Simulation summary

DFT-r2SCAN predicts that trigonal Ag3Y2LaF12 in P3 has a volume of 13.4 Å³/atom.

DFT-r2SCAN predicts that cubic Sn7Co16Fe7HfP in F-43m has an energy of formation of -0.10 eV/atom.

DFT-r2SCAN predicts that orthorhombic Zr6Sc6Sr2BaSb6S3 in Pmmn has a density of 5.53 g/cm³, an energy above competing phases of 34 meV/atom, a cohesive energy of 4.88 eV/atom and a states at Fermi level of 0.72 per eV per atom.

DFT-r2SCAN predicts that the (110) surface of orthorhombic Ga2SiO5 in Pnnm has an adsorption energy of whole CH4 in r2SCAN of -0.08 eV.

HSE06, as a correction to r2SCAN+rVV10 gives the (101) surface of orthorhombic PrCsTeBr2 in Pnma (against: GaAs) (remark: 4f levels left out) an ionisation energy by HSE06 of 5.58 eV and an electron affinity by HSE06 of 2.88 eV.

HSE06+D3 gives tetragonal AlInAg2Te4 in I-42m a theoretical band gap of 1.14 eV.

DFT-r2SCAN predicts that tetragonal Nb4ThBaSi4C2 in P4/mmm has an energy of formation of -0.56 eV/atom.

DFT-r2SCAN predicts that the (10-11) surface of hexagonal Co2SbAs in P-6m2 has an adsorption energy of whole H2 in r2SCAN of -0.63 eV.

HSE06, as a correction to r2SCAN+rVV10 predicts that the (100) surface of WO2(SO4) in P21/c has an ionisation energy by HSE06 of 10.38 eV and an electron affinity by HSE06 at the most stable face of 7.13 eV.

rev-vdW-DF2 gives orthorhombic Li2Cs3GeAsP2 in Cmcm a density of 3.82 g/cm³ and an energy above competing phases of 46 meV/atom.

DFT-r2SCAN predicts that orthorhombic OsZrB in Pmma has an energy of formation of -0.70 eV/atom.

r2SCAN+rVV10 predicts that the (10-11) surface of rhombohedral AgCsTe in R-3 has a surface energy of 0.23 J/m2.

DFT-HSE06 predicts that rhombohedral Ir3In29O48 in R-3 has a density of 7.57 g/cm³ and an energy above competing phases of 11 meV/atom.

DFT-r2SCAN gives the (201) surface of orthorhombic U3ThC4 in Cmmm a work function of 2.48 eV.

DFT-r2SCAN gives NiPd5 in P4/nmm a theoretical band gap of 0.00 eV.

DFT-r2SCAN predicts that cubic PbCo6Sc12 in Im-3 has a bulk modulus of 77 GPa.

DFT-r2SCAN predicts that rhombohedral Ni13Ca4 in R-3m has a shear modulus of 40 GPa and a Young's modulus of 104 GPa.

DFT-r2SCAN gives Cu3PS4 in I-42m an electronic permittivity by r2SCAN of 9.09.

G0W0@r2SCAN gives trigonal Al28MgO42 in P3 a theoretical least direct gap by G0W0 with spin-orbit coupling of 5.81 eV and a theoretical excess of the least direct gap over the band gap by G0W0 with spin-orbit coupling of 0.00 eV.

DFT-r2SCAN gives trigonal Zr28Ti8In9Pb3C20Bi8As in P3m1 a density of 7.66 g/cm³, an energy above competing phases of 82 meV/atom, a cohesive energy of 5.93 eV/atom and a states at Fermi level of 0.31 per eV per atom.

r2SCAN+rVV10 gives Sr4LaAsSe4 in I4/mmm a net moment of 0.00 μB/atom.

r2SCAN+rVV10 gives Ho3Er3Ta4B20 in P6/mmm an energy of formation of -0.83 eV/atom.

DFT-r2SCAN gives BaPa2O6 in C2/m a shear modulus of 62 GPa and a Young's modulus of 163 GPa.

DFT-HSE06 predicts that Hf2TiO6 in P21/c has a theoretical band gap of 4.91 eV.